Simulation summary

Sc₄PSe₃ (space group I4/mmm, No. 139), fixed Sc₄AsSe₃ cell
functional: BEEF-vdW
calculated electronic band gap: 0.00 eV